crystal	space group	system	method	result
RhLaGe	I41md	-	BEEF-vdW	D(E) averaged from about 0.2 eV below to about 0.2 eV above E_F 0.611 states/eV per atom
V8Ru	I4/mmm	-	HSE06 hybrid DFT	D(E) averaged from about 0.2 eV below to about 0.2 eV above E_F 0.930 states/eV per atom
ZrTaW2C4	P21/m	(001) surface, 9.0 Å film	GGA-PBEsol	D(E) averaged from about 0.2 eV below to about 0.2 eV above E_F 0.424 states/eV per atom
CoNi2Cu2Al5	P4mm	(110) surface, 4.1 Å film	GGA-PBEsol	D(E) averaged from about 0.2 eV below to about 0.2 eV above E_F 0.519 states/eV per atom; electron spin polarization in an energy window around E_F -3.52 %; highest spin moment of any atom 0.147 μB